Formula	Case	Functional	Remark	Energetically favored charge state with E_F at the top of the valence band of monolayer WSe2 [e]	Stable charge state with the Fermi level at the conduction band minimum of monolayer WSe2 [e]
H_i near the a-HfO2/1L-WSe2 interface	0.3 Å into the monolayer WSe2 from interface 1, bonded to 1 O at charge +1, bonded to 1 Hf at charge -1	TASK	one site in one model; shallow levels aren't counted; its depth differs with its charge	1	-1